DFT results

Cs2NiCl5 in I4mm by DFT-r2SCAN → conduction-band effective mass 2.92 m₀
tetragonal BaInP in P4/nmm by AM05 → average DOS within approximately ±0.4 eV of the Fermi level 0.291 states/eV per atom